Computed values

formula  symmetry  system  functional  remark  result
VHfF₆  No. 225  -  mTASK  -  maximum local spin moment 2.839 μ_B
Ni₂SrSi  No. 59  neutral Ni vacancy defect, 32-atom cell, from the pure elements  PET-OMat-S (machine-learned potential)  -  E_form 1.04 eV
TaSSe  -  Cl substituting for S in a sheet, 1 in 12  DFT-PBEsol  doubtful  vacuum work function 5.64 eV
CuZrHfSi₄  No. 63  (001) facet, 3.7 Å film  DFT-r2SCAN  -  surface formation energy 1.59 J/m2
Cu2ZnSiS2Te2  Fmm2  As substituting for S, 1 in 8  DFT-r2SCAN  -  unit-cell parameter a 7.736 Å; cell parameter along the b axis 8.082 Å; c-axis length 11.34 Å; average nearest-neighbor distance at the 4-coordinate dopant site 2.345 Å; atomic volume change ΔΩ/Ω0 0.609 %
Nb₂Ti₂ZrN₅  No. 107  (110) facet, 4.4 Å film  DFT-r2SCAN  -  vacuum work function 2.60 eV
La₄AsTe₃  No. 139  Cl substituting for Te (site 1 of 2), 16.7% Cl  DFT-r2SCAN  -  density of states N(E) averaged over approximately EF ± 0.4 eV 0.611 states/eV per atom
In₂ZnPd₈  No. 12  (110) facet, 3.9 Å film  DFT-PBEsol  -  density of states N(E) averaged over approximately EF ± 0.2 eV 0.617 states/eV per atom
RuB  No. 109  (100) facet, 8.5 Å film  DFT-r2SCAN  -  surface formation energy 3.23 J/m2
AgPd₃Ca₂Sb₄  No. 21  Zn substituting for Pd (5-fold site), 1 in 9  DFT-r2SCAN  -  unit-cell parameter a 6.454 Å; cell parameter along the b axis 6.437 Å; c-axis length 11.20 Å; average nearest-neighbor distance at the 5-coordinate dopant site 2.728 Å; atomic volume change ΔΩ/Ω0 0.763 %
Ni₃Pt₄W₂  No. 12  (001) facet, 15.1 Å film  DFT-r2SCAN  -  vacuum work function 4.99 eV
SiAs₂  -  neutral Si vacancy defect (site 1 of 2) in a sheet, 48-atom cell  DFT-PBEsol  -  VBM depth below vacuum 4.89 eV